Formula; Case; Theory; Remark; Result
bond cleavage in adsorbed CHC yielding C2* + H* on the Mo/Si termination of tetragonal MoSi2(110); -; harmonic transition-state theory on optB88-vdW//rev-vdW-DF2; the same calculation in rev-vdW-DF2 missed its lab check on barriers; "log10(k_1/s⁻¹), forward step, T = 200 °C 3.4; log10(k_1/s⁻¹), forward step, T = 300 °C 5.2; log10(k_1/s⁻¹), forward step, T = 400 °C 6.5; log10 of the backward rate constant in site⁻¹ s⁻¹ at 300 °C and unit coverages 5.6"
*MoO2Br2 → *MoOBr2 + *O on Mo(321) predosed with hydrogen to 10.8 atoms nm⁻²; lateral cell area: 1.11 nm²; harmonic transition-state theory on rev-vdW-DF2; "this method missed its lab check on clean surfaces' barriers; it may split as it lands; a ligand has nearly left the adsorbed molecule; may be too fast, as any rise to the separated fragments isn't counted; further bonds break past the saddle"; "log10(k_1/s⁻¹), forward step, T = 200 °C 7.4; log10(k_1/s⁻¹), forward step, T = 300 °C 8.3; log10(k_1/s⁻¹), forward step, T = 400 °C 9.0"
*H2O → *OH + *H on Ru(0001) predosed with fluorine to 11.8 atoms nm⁻²; lateral cell area: 1.02 nm²; harmonic transition-state theory on r2SCAN+rVV10//rev-vdW-DF2; "the same calculation in rev-vdW-DF2 missed its lab check on clean surfaces' barriers; the barrier may be too high, as the path starts above the reactants' lowest state"; "log10(k_1/s⁻¹), forward step, T = 200 °C -11.9; log10(k_1/s⁻¹), forward step, T = 300 °C -7.5; log10(k_1/s⁻¹), forward step, T = 400 °C -4.4; log10 of the backward rate constant in site⁻¹ s⁻¹ at 300 °C and unit coverages 4.8; log10 of the reactive uptake coefficient at 300 °C, excluding site blocking by the layer -11.3"
the reaction Ti(CH3CH(CH3)O)4* → Ti(CH3CH(CH3)O)3(CH3C(CH3)O)* + H* on Si-terminated C54-TiSi2(111) precovered with 7.7 Cl per nm²; 1.82 nm² cell; harmonic transition-state theory on RPBE//rev-vdW-DF2; "the surface itself rearranges; an adsorbed state may be short-lived; the layer rearranges into a higher form than its reference, and a lower one may exist; may include a further rebuilding of the surface; may be too fast, as any rise to the separated fragments isn't counted; the reactant is unbound in this method, so this means little"; "log10(k_1/s⁻¹), forward step, T = 200 °C -20.3; log10(k_1/s⁻¹), forward step, T = 300 °C -15.0; log10(k_1/s⁻¹), forward step, T = 400 °C -11.3"
cleavage of SiH3N(CH3)2* into SiH2N(CH3)2* + H* on a Mo3Si(110) slab terminated by Si and pre-covered by 3.7 PF3 per nm²; lateral cell area: 1.35 nm²; harmonic transition-state theory on optB88-vdW//rev-vdW-DF2; "the same calculation in rev-vdW-DF2 missed its lab check on clean surfaces' barriers; the layer rearranges into a higher form than its reference, and a lower one may exist; may be too fast, as any rise to the separated fragments isn't counted"; "log10(k_1/s⁻¹), forward step, T = 200 °C 12.3; log10(k_1/s⁻¹), forward step, T = 300 °C 12.5; log10(k_1/s⁻¹), forward step, T = 400 °C 12.6; log10 of the reactive uptake coefficient at 300 °C, excluding site blocking by the layer 0.0"
Al(C2H5)I(ads) → Al(C2H5)(ads) + I(ads) on Al/Cu-terminated θ-CuAl2(101); -; harmonic transition-state theory on RPBE//rev-vdW-DF2; -; "log10(k_1/s⁻¹), forward step, T = 200 °C 9.8; log10(k_1/s⁻¹), forward step, T = 300 °C 10.2; log10(k_1/s⁻¹), forward step, T = 400 °C 10.5; log10 of the backward rate constant in site⁻¹ s⁻¹ at 300 °C and unit coverages 8.4"
CHC(O)CCHCO* → CHCC(CH)O* + CO* on Ir(100); -; harmonic transition-state theory on RPBE//rev-vdW-DF2; -; "log10(k_1/s⁻¹), forward step, T = 200 °C 10.8; log10(k_1/s⁻¹), forward step, T = 300 °C 11.2; log10(k_1/s⁻¹), forward step, T = 400 °C 11.5; log10 of the backward rate constant in site⁻¹ s⁻¹ at 300 °C and unit coverages 0.7"
reaction Ru(EtCp)2* → Ru(cyclo[C(CHCH3)CHCHCHCH])(EtCp)* + H* on Al-terminated RuAl(100) precovered with 2.5 CH3 per nm²; lateral cell area: 1.61 nm²; harmonic transition-state theory on RPBE//rev-vdW-DF2; "may be too fast, as any rise to the separated fragments isn't counted; the reactant is unbound in this method, so this means little"; "log10(k_1/s⁻¹), forward step, T = 200 °C -3.4; log10(k_1/s⁻¹), forward step, T = 300 °C -0.6; log10(k_1/s⁻¹), forward step, T = 400 °C 1.3"